Computed values

gold copper fluoride (AuCuF6) in P21/c, monoclinic, (010)-oriented surface, 11.0 Å film | PET-MAD-S 1.6 (machine-learned potential) | surface energy: 0.58 J/m²
CuNb2C MAX phase(11-20) surface, 4.7 Å film | HSE06 | work function: 3.56 eV